Simulation summary

crystal  space group  system  theory  remark  result
CH3I(ads) → CH3(ads) + I(ads) on Si-terminated IrSi(011) (axes b < a < c)  -  -  optB88-vdW//rev-vdW-DF2  the same calculation in rev-vdW-DF2 missed its lab check  E_TS − E_IS, with the adsorbed reactant as initial state 0.56 eV; saddle-point energy with respect to the gaseous reactant -0.10 eV
a-Si3N4 slab terminated by NH2 (4.3 nm⁻²) and NH (4.3 nm⁻²)  -  reaction N-H* + Si3H8 → N-SiH(SiH3)2* + H2, 1.16 nm² of surface per supercell  rev-vdW-DF2//r²SCAN+rVV10  not checked against measurements; its edge-sharing tetrahedra may be unusually reactive; one patch of a glass that a learned potential made; the slab has a lower form  E(adsorbed products) − E(separated reactants) -0.69 eV; overall energy change of reaction from isolated reactants to isolated products -0.61 eV; energy required to desorb the gaseous product 0.09 eV
bare W(110)  -  reaction [C2H3O2]* + Mo(cht)(CO)3 → [C2H3O2]Mo(cht)(CO)2* + CO (Mo(cht)(CO)3 = tricarbonyl(cycloheptatriene)molybdenum) at a full inhibitor layer of acetic acid (bound by AcOH → C2H3O2* + ½ H2; 7.4 per nm²), 1.48 nm² cell, gas at 10 Pa  transition-state theory on rev-vdW-DF2//r²SCAN+rVV10  not checked against measurements; an unconfirmed saddle; with estimated vibrations  log10 of the net rate per site in s⁻¹ at 150 °C, ignoring competing reactions -18.4; log10 of the net rate per site in s⁻¹ at 250 °C, ignoring competing reactions -15.8; log10 of the net rate per site in s⁻¹ at 350 °C, ignoring competing reactions -14.0
clean NiSi(010) (Pnma setting, b the shortest axis)  -  surface Si atom (bonded to 4 Ni and Si, and to C of the adsorbate; 0.1 Å above the adsorbate-free surface's top heavy atom) beside intact adsorbed CF2, adsorbate coverage of 0.89 per nm²  PBEsol ΔSCF on r²SCAN+rVV10 geometries  its lab check passed, but had no case like this; the thin slab distorts; the surface is metastable, as it has a lower form; at best metastable, as a reacted form is lower; a bond of the surface opens  Si 2p3/2 binding energy (referenced to the Fermi level, calibrated to one measured line) 99.43 eV; Si 2p3/2 relative binding energy (substrate line set to zero) -0.34 eV
hydroxylated β-Ga2O3(010) surface (5.8 terminal OH nm⁻², 5.8 bridging OH nm⁻²)  -  reaction O-H* + InMe2(dmp) → O-InMe(dmp)* + CH4 (first ligand exchange; dmp = 3-dimethylaminopropyl), slab model with a 1.37 nm² lateral cell  transition-state theory on r²SCAN+rVV10  this method missed its lab check on barriers; a higher saddle may lie on the way; a lower path may exist  log10 k_ads→TS (k in s⁻¹) at 100 °C 3.7; log10 k_ads→TS (k in s⁻¹) at 200 °C 5.5; log10 k_ads→TS (k in s⁻¹) at 300 °C 6.6; log10 k_ads→TS (k in s⁻¹) at 400 °C 7.4
dissociation of adsorbed CH2NH2 into CH2NH* and H* on Si-terminated TaSi2(10-12)  -  -  harmonic transition-state theory on RPBE//rev-vdW-DF2  the surface itself rearranges  log₁₀(k_−1/s⁻¹), reverse step, per site with θ = 1 for each reacting adsorbate, T = 300 °C 2.9
TiBr4/TiSi(210) adsorption system (Si-terminated surface, crystal axes chosen so that b < c < a)  -  -  detailed balance with unit sticking on RPBE//rev-vdW-DF2  the same calculation in rev-vdW-DF2 missed its lab check on binding energies  log10(k_des/s⁻¹) at 200 °C 11.1; log10(k_des/s⁻¹) at 300 °C 12.1; log10(k_des/s⁻¹) at 400 °C 12.8
bare RuAl(110)  -  surface Al atom (bonded to 6 Ru and 3 Al, and to O of the adsorbate; level with the adsorbate-free surface's top heavy atom) beside adsorbed atomic O, coverage 1.00 per nm²  r²SCAN ΔSCF on r²SCAN+rVV10 geometries  its lab check passed, but had no case like this; its calibration, in a metal, may not carry over  Al 2p3/2 binding energy (referenced to the Fermi level, calibrated to one measured line) 72.00 eV
gas-phase dissociative ionization e⁻ + Mo(iPrCp)H2 → MoH2⁺ (rearranged) + iPrCp + 2 e⁻  -  -  B2GP-PLYP-D3(BJ)//ωB97X-D3(BJ)  not checked against measurements  0 K thermochemical threshold energy 10.64 eV
hydrogenated a-SiCN containing 39 atom % H (Si36N22C28H54 supercell)  -  reaction Si-C + HCl → Si-Cl + H-C of one molecule with one Si-C bond, for one representative 1.87 Å Si–C bond, attacked Si coordinated by 1 N and 3 C, leaving C by 2 H and 2 Si, at 105°, 113° and 117° to the breaking bond  PBE0-D3(BJ) on r²SCAN+rVV10 geometries  the glass is a bond-switching model  calculated electronic gap of the cell at k = 0 before the gas molecule enters 5.49 eV; calculated E_g(Γ) of the cell in the reactant complex 5.52 eV; calculated Γ-point band gap of the product supercell 5.74 eV
gas-phase ion-pair dissociation e⁻ + GaH(NH2) → Ga(NH2)⁺ + H⁻ + e⁻  -  -  ωB97M-V//ωB97X-D3(BJ)  not checked against measurements  0 K thermochemical threshold energy 8.98 eV
face-centered cubic lithium  -  geometry optimized at the r²SCAN level  LAK  -  ρ₀λ product (constant mean free path approximation) 9.65 ×10⁻¹⁶ Ω m²
MoI4/Mo(321)  -  -  r²SCAN+rVV10//rev-vdW-DF2  the same calculation in rev-vdW-DF2 missed its lab check on binding energies; some starts fell apart, so it may be short-lived  harmonic Gibbs free energy of adsorption at 10 Pa and 200 °C -5.72 eV; harmonic Gibbs free energy of adsorption at 10 Pa and 300 °C -5.42 eV; harmonic Gibbs free energy of adsorption at 10 Pa and 400 °C -5.13 eV
gas-phase ligand exchange Rh(acac)(cod) + SiH2Cl2 → Rh(cod)Cl + SiH2ClOC(CH3)(CHC(CH3)(O))  -  acac: acetylacetonate, cod: 1,5-cyclooctadiene  PW6B95-D3(BJ)//ωB97X-D3(BJ)  not checked against measurements; the saddle lies below the separated products  H(TS) − H(separated reactants) at 298 K on the singlet (S = 0) surface 48.4 kJ mol⁻¹
Ag (silver)  Fm-3m  atomic S_ads on the (111) face, surface: vicinal (557) (no reconstruction), step: type A (close-packed, square microfacet), terrace width: 14.1 Å, coverage: 1 S per 8.6 Å of step, site: terrace-center hcp, coordination: 3 terrace Ag  RPBE on rescaled PBEsol geometries  not checked against measurements; sensitive to the k-mesh  energy relative to the most stable terrace site 0.13 eV
single adatom of Ru on Co(0001) with one quarter of its top-layer sites taken by Sb  -  -  transition-state theory on r²SCAN+rVV10 with RPBE's prefactor  not checked against measurements; the adatom is metastable, as it's lower once it enters or rearranges the surface; the added element's arrangement is assumed  hopping rate per path in the easiest direction at 25 °C 410 s⁻¹; hopping rate per path in the easiest direction at 100 °C 34000 s⁻¹; hopping rate per path in the easiest direction at 250 °C 5.3e+06 s⁻¹; hopping rate per path in the easiest direction at 400 °C 8.6e+07 s⁻¹